Calculated properties

1. Sr<sub>2</sub>Au<sub>6</sub>AgZn (space group #12), Va<sub>Au</sub><sup>0</sup> (site 2 of 2), relative to the pure elements, supercell of 30 atoms: r2SCAN meta-GGA formation energy 1.00 eV
2. Sn<sub>2</sub>Ge<sub>3</sub>Si<sub>7</sub> (space group #6), Va<sub>Ge</sub><sup>0</sup> (site 3 of 3), 24-atom supercell: r2SCAN meta-GGA calculated gap between filled and empty levels 0.000 eV
3. SrRuZnP (space group #129): DFT (PBEsol) density of states within about 0.2 eV of the Fermi level 0.457 states/eV per atom
4. NaRuPb<sub>2</sub>O<sub>6</sub>(001) slab (space group #14), 16.1 Å thick film: DFT (PBEsol) magnetic moment 0.10 μB/atom
5. Hf2V2C3 (space group C2/m), (001) surface, 10.0 Å film: r2SCAN meta-GGA (remark: doubtful) work function 3.92 eV
6. Sr<sub>3</sub>V<sub>2</sub>O<sub>5</sub>H<sub>2</sub> (space group #71): DFT (PBEsol) (remark: not the ground state) density of states within about 0.4 eV of the Fermi level 0.389 states/eV per atom, spin polarisation near the Fermi level 55.68 %, shear modulus (Hill average) 69.90 GPa, Young's modulus (Hill average) 175.0 GPa, largest spin moment on one atom 1.261 μB, Poisson's ratio (Hill average) 0.251
7. NiAg<sub>2</sub>Cu<sub>3</sub>Ir (space group #8): MACE-MPA-0 (machine-learned potential) shear modulus (Hill average) 41.36 GPa, Young's modulus (Hill average) 112.8 GPa, highest zone-centre vibration of the computed cell 206.3 cm⁻¹, energy of mixing from NiAg2Cu4 and NiAg2Ir4 in the Cm structure 57.58 meV/atom, Poisson's ratio (Hill average) 0.363, longitudinal speed of sound in a polycrystal 4.146 km/s
8. InGa<sub>2</sub>As<sub>2</sub>Sb(100) slab (space group #44), 6.3 Å thick film: PBEsol+D3 ionization potential 4.74 eV
9. Zr<sub>3</sub>ZnO (space group #63): r2SCAN meta-GGA bulk modulus 143 GPa
10. RbNaZnS2 (space group C2/c), Cu substituting for Zn, 1 in 6: DFT (PBEsol) calculated widest gap near the Fermi level 1.646 eV, calculated gap between filled and empty levels 0.167 eV
11. Sr2MnS2F2 (space group P-4m2), Fe substituting for Mn, 1 in 4: r2SCAN meta-GGA substitution energy 1.40 eV
12. SrMg2CrN4 (space group Pmn21): r²SCAN+rVV10 formation energy -0.95 eV/atom